First-principles data

crystal & space group & system & functional & remark & result & observed \\
\hline
cubic potassium hexafluorosilicate & Fm$\bar{3}$m & ε_[001] = +1.6%, uniaxial & DFT (PBE) & - & ρ 2.579 g/cc; nearest-neighbor distance averaged over all atoms 1.989 Å; minimum distance from Si to its nearest neighbors 1.719 Å; distance from silicon to the furthest atom in its first coordination sphere 1.724 Å; average transverse strain -0.480 % & unstrained K2SiF6 (hieratite, Fm-3m): density 2.67 g/cm³ \\
TiNb3Ru8Al4 & R-3m & - & MS2 & - & V/N 14.4 A^3/atom & - \\
Ge3 Si1 & P3m1 & +1.5% biaxial strain in (0001), no Poisson relaxation & PBEsol0 & - & computed lowest direct band-gap energy E$_{dir}$ 1.384 eV & - \\
Zn2NCl & P3m1 & +2% biaxial strain in the (0001) plane & PBE+D3(BJ) & - & V/N 17.1 A^3/atom & - \\
Ge2 N4 Si1 & P2$_1$/m & +3% biaxial strain in (010), no Poisson relaxation & DFT (PBEsol) & - & nearest-neighbor distance averaged over all atoms 1.807 Å; minimum distance from Ge to its nearest neighbors 1.851 Å; distance from germanium to the furthest atom in its first coordination sphere 1.901 Å & - \\
Hf1 Se2 Te2 W1 & P$\bar{6}$m2 & at the lattice parameters of WMoSe$_2$Te$_2$ & rev-vdW-DF2 & - & nearest-neighbor distance averaged over all atoms 2.723 Å; average Hf-site bond length (6 nearest neighbors) 2.881 Å & - \\
Cu3 S3 Se1 V1 & R3m & ε$_{biax}$ = +1.5% in the (0001) plane & DFT (PBEsol) & - & V/N 19.6 A^3/atom & - \\
B4 Fe1 Ni3 & Cm & - & DFT (PBEsol) & - & a-axis lattice constant 5.770 Å; lattice parameter b 5.960 Å; lattice constant c 3.901 Å; ρ 7.332 g/cc; nearest-neighbor distance averaged over all atoms 1.932 Å; β (conventional cell) 111.7 deg & - \\
Al3 As1 Sb2 & P3m1 & ε_[11$\bar{2}$0] = +1.5%, uniaxial & DFT (PBE) & - & a-axis lattice constant 4.279 Å; lattice constant c 21.11 Å; ρ 3.925 g/cc; nearest-neighbor distance averaged over all atoms 2.591 Å; minimum distance from As to its nearest neighbors 2.501 Å; distance from arsenic to the furthest atom in its first coordination sphere 2.595 Å & - \\
Ag1 Bi1 F4 & R$\bar{3}$m & - & PBE+D3 & - & formation energy per atom -2.02 eV/atom & - \\
Co1 Cu1 W2 & P4/mmm & - & DFT (PBEsol) & - & V/N 13.2 A^3/atom & - \\
Br1 I7 Pb2 Sn2 & - & atomically thin sheet, in-plane strain: +4%, biaxial & HSE06 hybrid DFT & - & computed lowest direct band-gap energy E$_{dir}$ 3.006 eV & - \\
Co12 Mo1 Nb3 & P4/mmm & - & SevenNet-0 (machine-learned potential) & without LO-TO splitting & highest-frequency Γ mode without LO–TO splitting 240 cm-1 & - \\
Bi1 Sb1 Te3 & Cm & 2 GPa & PBE+D3(BJ) & - & a-axis lattice constant 15.16 Å; lattice parameter b 4.227 Å; lattice constant c 9.408 Å; ρ 7.872 g/cc; nearest-neighbor distance averaged over all atoms 2.940 Å; minimum distance from Sb to its nearest neighbors 2.876 Å & - \\
tungsten phosphide & P$\bar{6}$m2 & - & PET-OMAD-S (machine-learned potential) & - & lowest Γ-point phonon frequency excluding acoustic modes (imaginary reported as negative) 396.1 cm-1 & - \\
Hg4SeTe3 & R3m & - & PET-MAD-S 1.6+D3(BJ) (machine-learned potential) & - & V/N 33.4 A^3/atom & - \\
SbBN2 & P-6m2 & - & DFT-LDA & - & V/N 11.6 A^3/atom & - \\
rock salt silver chloride & - & - & GFN1-xTB (tight binding) & - & computed lowest direct band-gap energy E$_{dir}$ 3.123 eV & smallest direct gap 5.15 eV \\
Be1 Cd3 S2 Se2 & P3m1 & ε$_{biax}$ = -0.5% in the (11$\bar{2}$0) plane & HSE06@PBE & - & computed lowest direct band-gap energy E$_{dir}$ 1.825 eV & - \\
Ag12Sn3Sb & Pmm2 & -3% uniaxial strain along [100] & MACE-MPA-0 (machine-learned potential) & - & E(ε) − E(0) 2.898 meV atom⁻¹; uniaxial stress (tension positive) -1.603 GPa & - \\
Mg2Zn3O5 & Imm2 & +3.6% biaxial strain in the (010) plane & DFT (PBEsol) & - & distance from zinc to the furthest atom in its first coordination sphere 2.020 Å; strain along the (010) plane normal -2.884 % & - \\
Lu1 O7 Sc1 Ti2 & C2/m & - & r2SCAN meta-GGA & - & ΔE vs. C2 order -2.339 meV atom⁻¹ & - \\
Ge1 Hf1 O6 Zn2 & R3 & - & DFT (PBEsol) & - & V/N 10.5 A^3/atom & - \\
Ag1 Ga1 Se1 Te1 & Cc & - & MACE-MPA-0 (machine-learned potential) & - & formation energy per atom -0.39 eV/atom & - \\